{"formula": "CH3 on CO-precovered Mo(110) (12.5 CO/nm²)", "case": "1.12 nm² of surface per periodic cell", "xc": "rev-vdW-DF2", "net Bader charge on the adsorbate [e]": -0.36, "work function change on adsorption [eV]": 0.20, "highest harmonic wavenumber of the adsorbate [cm-1]": 3015}
{"formula": "Ru(EtCp)(dmpd) adsorbed on Ru(0001) precovered with 7.5 CO per nm²", "case": "1.59 nm² cell, dmpd: 2,4-dimethylpentadienyl", "xc": "rev-vdW-DF2", "net Bader charge on the adsorbate [e]": 0.53, "work function change on adsorption [eV]": -1.69, "highest harmonic wavenumber of the adsorbate [cm-1]": 3146}
{"formula": "EtCpH adsorbed on Ni/Si-terminated NiSi(111) precovered with 1.9 (EtCp) per nm²", "case": "1.54 nm² cell, EtCpH: 1-ethylcyclopentadiene", "xc": "rev-vdW-DF2", "net Bader charge on the adsorbate [e]": -1.94, "work function change on adsorption [eV]": -0.05, "highest harmonic wavenumber of the adsorbate [cm-1]": 2991}
{"formula": "Al(CH3)3 adsorbed on Al-terminated γ-TiAl(110) precovered with 7.3 Br per nm²", "case": "1.37 nm² of surface per periodic cell", "xc": "rev-vdW-DF2", "remark": "the surface itself rearranges; an adsorbed state may be short-lived; it may split as it lands; the layer has a lower arrangement that the search missed; may include a further rebuilding of the surface", "net Bader charge on the adsorbate [e]": 0.04, "work function change on adsorption [eV]": -0.35, "highest harmonic wavenumber of the adsorbate [cm-1]": 3057}
{"formula": "TaCl5 adsorbed on Al-terminated Al3Ta(110) precovered with 7.2 CH3 per nm²", "case": "1.4 nm² cell", "xc": "rev-vdW-DF2", "remark": "an adsorbed state may be short-lived; the layer has a lower arrangement that the search missed", "net Bader charge on the adsorbate [e]": -0.10, "work function change on adsorption [eV]": 0.14, "highest harmonic wavenumber of the adsorbate [cm-1]": 399}
{"formula": "CH3C(CH3)NCCHN on Co/Si-terminated CoSi2(110)", "xc": "rev-vdW-DF2", "net Bader charge on the adsorbate [e]": -1.64, "work function change on adsorption (one adsorbate per 1.21 nm²) [eV]": -1.16, "highest harmonic wavenumber of the adsorbate [cm-1]": 3042}
{"formula": "iPr-amd adsorbed on Al-terminated NiAl(100)", "case": "iPr-amd: N,N'-diisopropylacetamidinate", "xc": "rev-vdW-DF2", "net Bader charge on the adsorbate [e]": -1.09, "work function change on adsorption (one adsorbate per 1.49 nm²) [eV]": -0.88, "highest harmonic wavenumber of the adsorbate [cm-1]": 3131}
{"formula": "CH2CH2I on Rh(111) in the presence of preadsorbed Cp (1.9 × 10¹⁴ cm⁻²)", "case": "1.57 nm² of surface per periodic cell", "xc": "rev-vdW-DF2", "remark": "an adsorbed state may be short-lived", "net Bader charge on the adsorbate [e]": -0.06, "work function change on adsorption [eV]": -0.19, "highest harmonic wavenumber of the adsorbate [cm-1]": 3005}
{"formula": "Ir(CH2CHCH2)3 on CH3C-precovered Ir(111) (5.0 CH3C/nm²)", "case": "1.61 nm² of surface per periodic cell", "xc": "rev-vdW-DF2", "net Bader charge on the adsorbate [e]": -0.10, "work function change on adsorption [eV]": -0.35, "highest harmonic wavenumber of the adsorbate [cm-1]": 3102}
{"formula": "SiH2Cl adsorbed on Ru/Si-terminated CsCl-type RuSi(110) precovered with 14.4 Si per nm²", "case": "0.97 nm² cell", "xc": "rev-vdW-DF2", "remark": "the surface itself rearranges", "net Bader charge on the adsorbate [e]": -0.13, "work function change on adsorption [eV]": 0.31, "highest harmonic wavenumber of the adsorbate [cm-1]": 2140}
{"formula": "PtI adsorbed on Pt(111)", "xc": "rev-vdW-DF2", "net Bader charge on the adsorbate [e]": 0.05, "work function change on adsorption (one adsorbate per 1.29 nm²) [eV]": -0.38, "highest harmonic wavenumber of the adsorbate [cm-1]": 155}
{"formula": "ZnMe2 adsorbed on bare monoclinic HfO2(-111)", "case": "associative (non-dissociative) adsorption at 0.76 nm⁻²", "xc": "r²SCAN+rVV10", "net Bader charge on the adsorbate [e]": 0.01, "vacuum level shift on adsorption [eV]": -0.07}
{"formula": "Ti(CH3)2Cp2 adsorbed on Si-terminated C54-TiSi2(111) precovered with 8.8 Cl per nm²", "case": "1.82 nm² of surface per periodic cell", "xc": "rev-vdW-DF2", "remark": "the surface itself rearranges; the layer rearranges into a lower form than its reference; may include a further rebuilding of the surface", "net Bader charge on the adsorbate [e]": 0.15, "work function change on adsorption [eV]": -1.51, "highest harmonic wavenumber of the adsorbate [cm-1]": 3164}
{"formula": "O2 adsorbed on α-cristobalite SiO2(101) with 4.9 OCH3 per nm²", "case": "coverage 0.61 per nm², intact", "xc": "r²SCAN+rVV10", "remark": "at best metastable, as a reacted form is lower in r2SCAN+rVV10", "net Bader charge on the adsorbate [e]": -0.01, "vacuum level shift on adsorption [eV]": 0.04, "magnitude of the adsorbate's Hirshfeld spin moment [μB]": 1.97}
{"formula": "MoCl5 on clean Si0.5Ge0.5(100)-p(2×2) with buckled dimers", "case": "associative (non-dissociative) adsorption at 0.82 nm⁻²", "xc": "r²SCAN+rVV10", "remark": "the gap nearly closes, so it's sensitive to the cell and method; one random arrangement of the alloy; at best metastable, as a reacted form is lower in r2SCAN+rVV10", "net Bader charge on the adsorbate [e]": -1.49, "vacuum level shift on adsorption [eV]": 1.08, "magnitude of the adsorbate's Hirshfeld spin moment [μB]": 1.28}
{"formula": "ZrCl4 on Ge(100)-(2×1) where every dimer carries one SH on one atom and one H on the other, the SH always on the same side of the row", "case": "associative (non-dissociative) adsorption at 0.78 nm⁻²", "xc": "r²SCAN+rVV10", "net Bader charge on the adsorbate [e]": -0.14, "vacuum level shift on adsorption [eV]": 0.82}
{"formula": "CF4 adsorbed on hydroxylated wurtzite ZnO(0001), with 5.6 bridging OH per nm²", "case": "coverage 0.92 per nm², intact", "xc": "r²SCAN+rVV10", "remark": "the slab has an unscreened polarization field", "net Bader charge on the adsorbate [e]": -0.04, "vacuum level shift on adsorption [eV]": 0.02}
{"formula": "NiCl2 adsorbed on Si-terminated NiSi2(111) precovered with 15.6 Si per nm²", "case": "1.15 nm² cell", "xc": "rev-vdW-DF2", "remark": "an adsorbed state may be short-lived; it may split as it lands", "net Bader charge on the adsorbate [e]": -1.45, "work function change on adsorption [eV]": 0.09, "highest harmonic wavenumber of the adsorbate [cm-1]": 267}
{"formula": "H adsorbed at the Ni termination of δ-Ni2Si(100) (b < a < c axis convention) in the presence of 5.7 pre-adsorbed SiCl per nm²", "case": "1.05 nm² of surface per periodic cell", "xc": "rev-vdW-DF2", "net Bader charge on the adsorbate [e]": -0.18, "work function change on adsorption [eV]": -0.02, "highest harmonic wavenumber of the adsorbate [cm-1]": 1305}
{"formula": "NH2 adsorbed on TiN(111), with a full layer of F in the places of the next N", "case": "coverage 1.08 per nm², intact", "xc": "r²SCAN+rVV10", "remark": "an idealized termination; a bond of the surface opens", "net Bader charge on the adsorbate [e]": -0.62, "work function change on adsorption [eV]": -0.01, "magnitude of the adsorbate's Hirshfeld spin moment [μB]": 0.00}
{"formula": "MoF6 adsorbed on Si-terminated Mo3Si(110) precovered with 14.8 F per nm²", "case": "1.35 nm² cell", "xc": "rev-vdW-DF2", "remark": "the surface itself rearranges; the layer has a lower arrangement that the search missed; may include a further rebuilding of the surface", "net Bader charge on the adsorbate [e]": -0.37, "work function change on adsorption [eV]": 0.31, "highest harmonic wavenumber of the adsorbate [cm-1]": 711}
{"formula": "Si2H6 adsorbed on Si-terminated PtSi(011) (axes b < a < c) precovered with 3.8 CH2CHCH2 per nm²", "case": "1.58 nm² of surface per periodic cell", "xc": "rev-vdW-DF2", "net Bader charge on the adsorbate [e]": 0.00, "work function change on adsorption [eV]": 0.02, "highest harmonic wavenumber of the adsorbate [cm-1]": 2167}
{"formula": "CC(O)CHC(CF2)O adsorbed on Al/Cu-terminated η2-CuAl(001) (axes b < c < a)", "xc": "rev-vdW-DF2", "net Bader charge on the adsorbate [e]": -3.52, "work function change on adsorption (one adsorbate per 1.23 nm²) [eV]": 0.71, "highest harmonic wavenumber of the adsorbate [cm-1]": 3098}
{"formula": "CH3O on Hf/N-terminated HfN(100)", "xc": "rev-vdW-DF2", "net Bader charge on the adsorbate [e]": -0.68, "work function change on adsorption (one adsorbate per 1.03 nm²) [eV]": 0.09, "highest harmonic wavenumber of the adsorbate [cm-1]": 2927}
{"formula": "W(cyclo[CCHCHCHCHCH]) adsorbed on Si-terminated tetragonal WSi2(112) precovered with 14.5 Si per nm²", "case": "1.24 nm² of surface per periodic cell", "xc": "rev-vdW-DF2", "remark": "the surface itself rearranges; the layer rearranges into a higher form than its reference, and a lower one may exist; the search may have missed a lower arrangement of the layer", "net Bader charge on the adsorbate [e]": -0.34, "work function change on adsorption [eV]": -0.69, "highest harmonic wavenumber of the adsorbate [cm-1]": 3108}
{"formula": "Al(CH3CH(CH2)CH3)I adsorbed on Al-terminated D023-ZrAl3(110)", "xc": "rev-vdW-DF2", "net Bader charge on the adsorbate [e]": -0.56, "work function change on adsorption (one adsorbate per 1.47 nm²) [eV]": 0.02, "highest harmonic wavenumber of the adsorbate [cm-1]": 2999}
{"formula": "MoBr adsorbate on the Si termination of hexagonal MoSi2(10-11)", "xc": "rev-vdW-DF2", "net Bader charge on the adsorbate [e]": -0.10, "work function change on adsorption (one adsorbate per 1.07 nm²) [eV]": 0.14, "highest harmonic wavenumber of the adsorbate [cm-1]": 317}
{"formula": "SiH2I adsorbate on Co/Si-terminated CoSi(100) with a preadsorbed iPr-dad density of 0.6 nm⁻²", "case": "1.56 nm² cell, iPr-dad: 1,4-diisopropyl-1,4-diazabutadiene", "xc": "rev-vdW-DF2", "net Bader charge on the adsorbate [e]": -0.05, "work function change on adsorption [eV]": 0.08, "highest harmonic wavenumber of the adsorbate [cm-1]": 2118}
{"formula": "ZrCp(NMe2)3 adsorbed on GaN(0001), with OH on three in four of the top Ga atoms and H2O on the rest", "case": "associative (non-dissociative) adsorption at 0.95 nm⁻²", "xc": "r²SCAN+rVV10", "remark": "the slab has an unscreened polarization field; the surface is metastable, as it has a lower form", "net Bader charge on the adsorbate [e]": 0.03, "vacuum level shift on adsorption [eV]": -0.20}
{"formula": "TMIn on the bare ZrN(100) surface", "case": "associative (non-dissociative) adsorption at 0.73 nm⁻²", "xc": "r²SCAN+rVV10", "remark": "at best metastable, as a reacted form is lower in r2SCAN+rVV10", "net Bader charge on the adsorbate [e]": -0.23, "work function change on adsorption [eV]": 0.06}
{"formula": "Sc(MeCp)3 adsorbed on Al/Sc-terminated Al3Sc(111) precovered with 15.3 Al per nm²", "case": "2.03 nm² of surface per periodic cell", "xc": "rev-vdW-DF2", "remark": "the surface itself rearranges", "net Bader charge on the adsorbate [e]": -0.13, "work function change on adsorption [eV]": -1.06, "highest harmonic wavenumber of the adsorbate [cm-1]": 3160}
{"formula": "SiH2I2 adsorbed on Si-terminated TaSi2(10-12) precovered with 7.9 CH3 per nm²", "case": "1.53 nm² cell", "xc": "rev-vdW-DF2", "remark": "the surface itself rearranges; an adsorbed state may be short-lived; it may split as it lands; the layer has a lower arrangement that the search missed", "net Bader charge on the adsorbate [e]": 0.03, "work function change on adsorption [eV]": -0.17, "highest harmonic wavenumber of the adsorbate [cm-1]": 2194}